an O vacancy with added 2 H near the interface of amorphous ZrO2 on amorphous SiO2, 0.3 Å into the amorphous ZrO2 from interface 1; HSE06 hybrid DFT (remark: one site in one model; shallow levels aren't counted; the passivant doesn't stay bonded at the defect; a nearby site is lower; a lower state of another sort isn't counted); stable charge with the Fermi level at the VBM of amorphous ZrO2 4 e; stable charge with the Fermi level at the CBM of amorphous ZrO2 -2 e
oxidation of the Ge–Ge bond in the Ge model cluster Ge(GeH<sub>3</sub>)<sub>2</sub>(OH)-GeH<sub>3</sub> by aqueous H<sub>2</sub>O<sub>2</sub>, 1 M etchant, 3 extra explicit solvent waters, competing path to the lowest found, oxidation in multiple steps; ωB97M-V/SMD//B3LYP-D4 (remark: this method missed its lab check; ωB97M-V's barriers for Ge and SiGe are far above those from measured etch rates); Gibbs energy barrier at 25 °C (largest rise from the reactants or any minimum reached first) 159.1 kJ/mol
TiN(100) surface, no adsorbates or surface termination groups, reaction InMe2* → InMe* + Me* (further dissociation; following InMe3 → InMe2* + Me*; the grafted In is bonded to one N of the surface), periodic surface cell, 1.16 nm²; transition-state theory on rev-vdW-DF2//r²SCAN+rVV10 (remark: not checked against measurements; its electronic state is in doubt; the reference surface relaxed to a lower form); log10 of the rate constant of crossing the barrier in s⁻¹ (100 °C) 11.6; log10 of the rate constant of crossing the barrier in s⁻¹ (200 °C) 11.8; log10 of the rate constant of crossing the barrier in s⁻¹ (300 °C) 11.9; log10 of the rate constant of crossing the barrier in s⁻¹ (400 °C) 12.0
intermediate in the insertion reaction MoI<sub>4</sub> + SiF<sub>2</sub> → Mo(SiF<sub>2</sub>I)I<sub>3</sub> in the gas phase, triplet, with both the old and the new bonds, off the path; PW6B95-D3(BJ)//ωB97X-D3(BJ) (remark: not checked against measurements); enthalpy at 298 K relative to the separated reactants -85.3 kJ/mol
(110) surface of MgF<sub>2</sub>, ligand transfer F* + SOCl2 → Cl* + SOFCl, which hands Cl to a top Mg atom (originally bonded to 5 F), 1.58 nm^2 surface supercell; r²SCAN+rVV10 (remark: not checked against measurements); adsorption energy before reaction (negative if bound) -1.15 eV; reaction energy (from the separated reactants to the adsorbed products, before desorption) -0.05 eV; reaction energy (from the separated reactants to the separated products, in the surface's lowest form found) 0.80 eV
CH<sub>3</sub>CH(CH<sub>3</sub>)OH* dissociating to CH<sub>3</sub>CH(CH<sub>2</sub>)OH* + H* on Ir(111) at 2.5 Me-amd/nm², 1.61 nm² cell, Me-amd: N,N'-dimethylacetamidinate; harmonic transition-state theory on optB88-vdW//rev-vdW-DF2 (remark: the same calculation in rev-vdW-DF2 missed its lab check on clean surfaces' barriers; may be too fast, as any rise to the separated fragments isn't counted); log10 of the forward rate constant in s⁻¹ (200 °C) 1.1; log10 of the forward rate constant in s⁻¹ (300 °C) 3.0; log10 of the forward rate constant in s⁻¹ (400 °C) 4.4
amorphous InGaZnO_x (In/Ga/Zn molar ratio 1/4/1), Ga atom (bonded to 5 O at 1.84 to 2.07 Å), defect-free quenched configuration #3; LAK on r²SCAN geometries (remark: such values missed their lab check; a learned potential made the glass; the sign means little, as η is near 1); quadrupole coupling C_Q of ⁷¹Ga -9.8 MHz
(110) surface of NiF<sub>2</sub>, reaction Ni* + F* + Ga(NMe2)3(g) → Ni(NMe2)* + GaF(NMe2)2(g) at a top Ni atom (originally bonded to 5 F), 1.20 nm^2 surface supercell; RPBE//r²SCAN+rVV10 (remark: not checked against measurements); reaction energy of the ligand's uptake 0.68 eV
amorphous InGaZnO_x (In/Ga/Zn molar ratio 1/1/2), O atom (bonded to 2 In and 1 Ga at 1.84 to 2.13 Å), defect-free quenched configuration #7; LAK on r²SCAN geometries (remark: such values missed their lab check; a learned potential made the glass); quadrupole coupling C_Q of ¹⁷O 4.66 MHz
clean Rh(111) single-crystal surface, ordered monolayer of the carboxylic acid C7H5F9O2 (R-COOH → RCOO* + ½ H2, R = 1H,1H,2H,2H-perfluorohexyl), grafting density 3.22 molecules/nm², 2 per simulation cell; rev-vdW-DF2 (remark: this kind of calculation missed its lab check; such tilts were far too large); mean tilt of the tails from the surface normal 42.5 degrees
NH<sub>2</sub>/H-terminated GaN(10-10) (one NH<sub>2</sub> on each top-layer Ga, one H on each top-layer N), surface N atom (bonded to 2 H and Ga, and to Hf of the adsorbate; 0.1 Å above the adsorbate-free surface's top heavy atom; one of 2 alike) beside intact adsorbed HfCl4, 1.01 nm⁻² coverage; r²SCAN+rVV10; bond length N-H 1.02 Å; bond length N-Ga 1.93 Å; bond length N-Hf (to the adsorbate) 2.31 Å
amorphous InGaZnO_x (In/Ga/Zn molar ratio 2/1/3), H atom (of a hydroxyl; nearest O at 0.997 and 1.74 Å; its O has Zn at 2.01 Å (which has 4 O), Zn at 2.05 Å (4 O), In at 2.42 Å (5 O)) at an O vacancy holding two H (charge +2; as one H on metal and a hydroxyl; the missing O was bonded to 2 In and 2 Zn; nearest metals In at 2.1 Å, In at 2.2 Å, Zn at 2.6 Å, Zn at 3.1 Å and Zn at 3.2 Å); r2SCAN meta-GGA (remark: such values missed their lab check, which had only other elements; a learned potential made the glass); quadrupole coupling C_Q of ²H 0.202 MHz; field-gradient asymmetry η 0.02
amorphous InGaZnO_x (In/Ga/Zn molar ratio 1/1/4), Zn atom (bonded to 4 O at 1.93 to 2.13 Å), defect-free quenched configuration #6; LAK on r²SCAN geometries (remark: such values missed their lab check; a learned potential made the glass); quadrupole coupling C_Q of ⁶⁷Zn 29.4 MHz
SiO2 on 4H-SiC(1-100), C atom (bonded to 3 Si at 1.83 to 1.84 Å; 2.6 Å from the defect's centre; 0.5 Å into the 4H-SiC from the interface) at interstitial H (charge 0; spin moment 1 μB; 1.8 Å into the amorphous SiO2 from the interface) in a stack; HSE06 hybrid DFT (remark: one small model of the interface; its carriers may lie in a trap of the stack's own; the H stays a proton, with its electrons on the stack's own atoms); intrinsic-atomic-orbital (IAO) charge of C (ground state) -0.86 e
amorphous form of InGaZnO<sub>4</sub>, O atom (bonded to 1 In and 2 Ga; 3.89 Å from the defect) at an O vacancy holding one H (charge -1; as H on metal; the missing O was bonded to 1 In, 2 Ga and 1 Zn; nearest metals Ga at 1.5 Å, Zn at 1.7 Å, In at 2.4 Å, Ga at 2.5 Å and Ga at 2.9 Å); r2SCAN meta-GGA (remark: not checked against measurements; a learned potential made the glass; it may ionize in a larger cell; metals trap two of the electrons, and in HSE06 such forms are almost never as stable as charge +1; without the cell's charged background, about 0.2 eV higher per unit of positive charge; with the core hole its sign may differ); initial-state O 1s binding-energy shift (relative to its element's mean in the defect-free film) 0.45 eV; initial-state O 1s binding-energy shift (relative to the same atom without the defect) -0.07 eV
SiH<sub>3</sub>N(CH<sub>3</sub>)<sub>2</sub> on the Si-terminated (111) surface of NiSi<sub>2</sub> precovered with 15.6 Ni/nm², cell cross-section 1.15 nm^2; rev-vdW-DF2; net Bader charge on the adsorbate -0.01 e; work function change on adsorption -0.55 eV; highest harmonic wavenumber of the adsorbate 3019 cm-1
dmap adsorbed on Al/Ni-terminated NiAl(110) precovered with 6.4 O per nm², 0.94 nm² cell, dmap: 1-dimethylamino-2-propoxide; optB88-vdW//rev-vdW-DF2 (remark: the same calculation in rev-vdW-DF2 missed its lab check on clean surfaces; the search may have missed a lower arrangement of the layer); formation energy (against CH4(g), H2O(g), NH3(g) and H2(g)) 2.04 eV; change in adsorption energy from the clean surface (positive if weaker) -0.70 eV
the reaction SiClN(CH3)2* → SiN(CH3)2* + Cl* on Si-terminated MnP-type RhSi(011) (axes b < a < c); harmonic transition-state theory on RPBE//rev-vdW-DF2; log10 of the forward rate constant in s⁻¹ (200 °C) 5.1; log10 of the forward rate constant in s⁻¹ (300 °C) 6.5; log10 of the forward rate constant in s⁻¹ (400 °C) 7.4; log10 of the backward rate constant in s⁻¹ (300 °C, per site at unit coverages) 8.5
solid Pt(C9H12F6NO2)2 (C9H12F6NO2 has SMILES COCCN=C(C)CC([O-])(C(F)(F)F)C(F)(F)F), 1-formula-unit primitive cell of a hypothetical P-1 molecular crystal, packed as in the analogous Pd compound; rev-vdW-DF2; mean Pt-O bond length 2.035 Å; mean Pt-N bond length 2.027 Å; shortest intermolecular F-H contact 2.43 Å; shortest intermolecular H-H contact 2.27 Å; shortest intermolecular C-C contact 3.41 Å; shortest intermolecular Pt-C contact 4.04 Å
Ca adatom on free-standing 1L 1H-MoTe<sub>2</sub> with one top-face Te atom exchanged for O, relaxed adsorption geometry, approach from above, periodic sheet of 63 atoms; r²SCAN+rVV10; highest filled level relative to the vacuum (on the atom's side) -3.84 eV; lowest empty level relative to the vacuum (on the atom's side) -3.41 eV
α-quartz SiO<sub>2</sub> (P3<sub>2</sub>21), (As<sub>Si</sub> + Ga<sub>Si</sub>) complex, charge -1, spin 1/2, about C1 symmetry, nucleus: O with 1 Si at 1.62 Å and 1 As at 1.88 Å, 1.88 Å from the atom with the most spin; DD-PBE0 on HSE06 geometries (remark: this charge is never the stable one; the sign means little, as η is near 1); quadrupole coupling eQVzz/h of ¹⁷O 5.36 MHz
bixbyite In<sub>2</sub>O<sub>3</sub> (Ia-3), point defect C<sub>i</sub>, charge state +4, free-carrier scattering neglected, defect concentration 1 × 10²⁰ cm⁻³; PBEsol (partly with r²SCAN force constants) + T-matrix and Boltzmann transport (remark: the same calculation in r2SCAN missed its lab check on dopants that give free carriers; the defect's scattering is probably a little low); lattice thermal conductivity at 200 K 11.4 W/(m K); lattice thermal conductivity at 400 K 6.46 W/(m K); lattice thermal conductivity at 600 K 4.76 W/(m K)
uncovered (111) face of copper, C atom (in C4O4W; bonded to O and W; one of 2 alike) of the adsorbed product of the step W(CO)5* → W(CO)4* + CO* (earlier: W(CO)6 dissociates at its bond to CO), 1.14 nm⁻² coverage; r²SCAN+rVV10 (remark: the product may have lower forms); bond length C-O 1.15 Å; bond length C-W 1.96 Å; height above the adsorbate-free surface's top heavy atom 2.9 Å
the gas-phase oxygen transfer Ru(CH2CHCHCH2)(CO)2 + N2O → RuO(CH2CHCHCH2)(CO)2 + N2; ωB97X-D3(BJ); reaction entropy at 298 K and 1 bar 16.7 J/(mol K); zero-point contribution to the reaction enthalpy -9.6 kJ/mol
4H-SiC (P6<sub>3</sub>mc), point defect S<sub>C</sub>, polytype 4H, h site of the C sublattice, defect charge +2; PBEsol (partly with r²SCAN force constants) + T-matrix (remark: not checked against measurements; the defect's scattering is probably a little low; a charged defect's resonance can depend on the cell's size); lowest resonant phonon-scattering frequency (sharp or broad, from the scattering phase shifts) 7.3 THz
bare C54-TiSi2(001), C atom (bonded to 2 H and 2 C; one of 2 alike) of intact adsorbed BuSH, coverage 0.64 per nm²; RPBE ΔSCF on r²SCAN+rVV10 geometries (remark: not checked against measurements; the thin slab distorts; the surface is metastable, as it has a lower form; the hole is probably overscreened in this small cell); core-level C 1s binding-energy shift (relative to C bonded to 2 H and 2 C in gaseous BuSH, the lower in binding energy of 2 such, after adding the adsorbate-free surface's work function) -1.21 eV
amorphous form of Ga<sub>2</sub>O<sub>3</sub>, O atom (bonded to 3 Ga at 1.85 to 1.92 Å) (the higher in coupling of 2 such), defect-free quenched configuration #6; LAK on r²SCAN geometries (remark: such values missed their lab check; a learned potential made the glass); quadrupole coupling C_Q of ¹⁷O 6.04 MHz
N_Si close to the Si<sub>2</sub>N<sub>2</sub>O–Si(001) interface, distance from interface 1 into the Si: 3.9 Å; r2SCAN meta-GGA (remark: one site in one model; shallow levels aren't counted); stable charge with the Fermi level at the VBM of Si 0.00 e; stable charge with the Fermi level at the CBM of Si -1 e
h-BN (P63/mmc), C on N's site next to a vacancy of N, at the measured lattice, charge +1, spin 1/2, about Cs symmetry, nucleus: N with 3 B at 1.41 to 1.47 Å, 2.48 Å from the atom with the most spin; HSE06 hybrid DFT; net p spin on the atom (in its PAW sphere) 0.032 electrons
bare (-111) surface of monoclinic HfO<sub>2</sub>, surface O atom (bonded to 2 Hf, and to Ti of the adsorbate; level with the adsorbate-free surface's top heavy atom) beside reacted TiI4 (split into I3Ti (on Hf and O) and I (on Hf)), 0.76 nm⁻² coverage; r²SCAN+rVV10 (remark: other products may be lower); shortest bond length O-Hf 2.20 Å; longest bond length O-Hf 2.28 Å; bond length O-Ti (to the adsorbate) 1.85 Å
polar orthorhombic (Pca21) Hf0.5Zr0.5O2 with Sr on 6.25% of the cation sites and compensating vacancies on 3.12% of the O sites, clamped to the polar phase's (111) plane at +2% biaxial strain, in its own lowest orientation, one quasi-random Hf15Zr15Sr2O62 cell; DFT (PBEsol) (remark: not checked against measurements; the best-oriented polar phase is strongly distorted); energy relative to the polar Pca21 film 0.0 meV per formula unit
HCl-covered Si(111)-(2×2) adatom–rest-atom reconstruction (7.8 HCl per nm², starting from the bare surface), 1.53 nm^2 surface supercell; r²SCAN+rVV10 (remark: a rebuilt layer, which a real surface needn't reach; from a provisional projection); mean ICOHP of the intact back bonds to Si before the modification (lifted surface Si bonded to 2 Cl and 1 H of the added atoms) -4.46 eV; mean ICOHP of the intact back bonds to Si after the modification (lifted surface Si bonded to 2 Cl and 1 H of the added atoms) -5.36 eV